DFT results

cubic InP (space group #216), beryllium substituting for indium adjacent to nitrogen substituting for phosphorus, charge +2, Cs symmetry, local vibrational mode: the 9th highest of 9 found about its light atoms, in a phonon gap
functional: r²SCAN
remark: its lab check passed, but had no case like this
change in harmonic vibrational frequency on ¹⁵N labelling of the ¹⁴N atom of the defect: -3.1 cm-1

GaN(0001), with three Cl for every four top Ga atoms, one impact of a neutral 35 eV Ar atom, incident along the normal, aimed at a point 0.1 Å from the highest atom, which is Cl, on a line that passes 0.13 Å from Cl 2.1 Å above the top and 0.40 Å from Ga at the top, slab at 0 K, at the moment of the greatest force on the projectile
functional: RPBE on r2SCAN geometries
remark: not checked against measurements; one trajectory, not a mean
potential energy change ΔE_pot from the resting slab and far-off projectile: 18.63 eV

α-In₂Se₃-type monolayer of Ga₂SSe₂ (S-Ga-Se-Ga-Se from the bottom), the polar form is the one with its fourfold metal below, in a form that is polar, but stacked as AbBaC, on its own relaxed lattice
functional: DFT-LDA
remark: not checked against measurements; the gap closes away from the polar form, so it's sensitive to the k-mesh
energy relative to the polar phase: 6.07 meV per 5-atom cell

the reactant complex of the gas-phase reaction Ru(C2H5)Cp(CO)2 + Si(OH)3(Si(OH)3) → Ru(Si(OH)3)Cp(CO)2 + Si(OH)3(CH2CH3), singlet; second reactant: a molecular model of an oxygen vacancy, which is an Si-Si bond; surface modeled: silica
functional: ωB97X-D3(BJ)
r_Si–C (bond formed during the reaction): 3.66 angstrom
Si-C MBO (bond formed on reaction): 0.04

surface reaction SiF₂I₂_ads → SiF₂I_ads + I_ads on CoSi₂(110), Co/Si termination
functional: harmonic transition-state theory on RPBE//rev-vdW-DF2
log10(k_rev/s⁻¹) at 300 °C, per site at unit coverages: -1.3
log10 of the reactive sticking coefficient at 300 °C: -8.2

fourth intermediate in the aqueous cleavage of the Ge-N bond of GeF3-NH2 (a cluster model of the oxidised surface of a nitride of Ge) by H2O2 (keeping its O-O bond), 3 further explicit waters, etchant at 1 mol/L, associative path; at this point: adduct
functional: B3LYP-D4/C-PCM
length of the Ge–N bond to the leaving group: 2.014 angstrom

Ta₃₆Al₂₄C₄₀ in the amorphous state, melt-quenched, atoms at rest
functional: LDA + Kubo-Greenwood on PBEsol geometries
remark: the same calculation in r2SCAN missed its lab check on glasses; some light atoms bonded to each other; a learned potential made the glass
ρ_res: 219 μΩ cm

fluorinated monoclinic ZrO2(-111), with 18.0 F per nm², ligand transfer F* + Zn(C2H5)2 → C2H5* + ZnF(C2H5), which hands C2H5 to a top Zr atom (originally bonded to 5 F and 3 O), 1.33 nm² cell
functional: transition-state theory on r2SCAN+rVV10
remark: this method missed its lab check on barriers; the products lie above the transition state; the starting site has a lower form; the surface is metastable, as it has a lower form
log10(rate/s⁻¹) per free site, from the gas at 1 Torr and 150 °C: -3.5
log10(rate/s⁻¹) per free site, from the gas at 1 Torr and 250 °C: -3.0
log10(rate/s⁻¹) per free site, from the gas at 1 Torr and 350 °C: -2.6
log10 of the kinetic constant in s⁻¹ for the adsorbed molecule passing over the barrier at 150 °C: 2.5
log10 of the kinetic constant in s⁻¹ for the adsorbed molecule passing over the barrier at 250 °C: 4.2
log10 of the kinetic constant in s⁻¹ for the adsorbed molecule passing over the barrier at 350 °C: 5.4

alpha-Al₂O₃, hafnium substituting for aluminum adjacent to a hydrogen interstitial defect, net spin 0 μB at charge +2 and 1 μB at charge +1, in a metastable form at charge +2
functional: DD-r2SCAN
remark: one charge is never the lowest (negative U); the pair isn't bound at some charges; such values missed their lab check
energy released on relaxing charge state +2 from the equilibrium geometry of charge state +1 to its own: 5.10 eV
energy released on relaxing charge state +1 from the equilibrium geometry of charge state +2 to its own: 2.24 eV

non-crystalline In-Zn oxide of metal composition In:Zn = 1:5, Zn atom (bonded to 4 O and 1 H; to 4 O without the defect; 1.78 Å from the defect) at an O vacancy with one H 2.7 Å away (charge -1; as H on metal; the missing O was bonded to 4 Zn; the metals nearest to the vacant site are Zn at 1.6 Å, Zn at 1.7 Å, Zn at 1.7 Å, Zn at 2.8 Å and Zn at 3.1 Å)
functional: LAK on r2SCAN geometries
remark: such values missed their lab check; a learned potential made the glass; metals trap two of the electrons, and in HSE06 such forms are almost never as stable as charge +1
⁶⁷Zn C_Q: 8.1 MHz

amorphous In-Ga-Zn oxide (In:Ga:Zn = 1:4:1), Zn atom (neighbours O at 1.94, 2.01 and 2.03 Å; H at 1.62 Å; nearest metal Ga at 2.92 Å; 1.57 Å from the defect) at an O vacancy holding one H (charge +1; as H on metal; the missing O was bonded to 2 Ga and 1 Zn; nearest metals Zn at 1.6 Å, Ga at 1.7 Å, Ga at 3.1 Å, Ga at 3.1 Å and Ga at 3.3 Å)
functional: r2SCAN ΔSCF
remark: not checked against measurements; a learned potential made the glass; without the cell's charged background, about 0.2 eV higher per unit of positive charge
Zn 2p core-level binding energy shift relative to the Zn average in the defect-free film: 0.21 eV

non-crystalline In-Ga oxide of metal composition In:Ga = 1:1, O atom (neighbours Ga at 1.87 Å (which has 5 O), In at 2.09 Å (5 O), In at 2.12 Å (5 O); 2.28 Å from the defect) at an O vacancy (charge +2; the missing O was bonded to 2 In and 2 Ga; nearest metals Ga at 2.0 Å, Ga at 2.1 Å, In at 2.4 Å, In at 2.5 Å and Ga at 3.2 Å), 1 eV broadening, energy scale calibrated to ZnO's measured peak
functional: r2SCAN with half a core hole
remark: not checked against measurements; a learned potential made the glass
X-ray absorption cross-section σ at O K-edge peak 1 of 3: 1.20 Mb
maximum cross-section σ_max of O K-edge absorption peak 2 of 3: 0.81 Mb
photoabsorption cross-section σ at the 3rd of 3 O K-edge peaks: 0.83 Mb